Computed values

When Sn₃Al₂SiO₁₁ (space group P1) is calculated with SevenNet-0+D3(BJ) (machine-learned potential) (remark: doubtful: the cell and its end members may not have kept one structure), the alloy formation enthalpy from the P1̄ parent compounds Al₂Si₄O₁₁ and Al₂Sn₄O₁₁ is 180.9 meV per atom.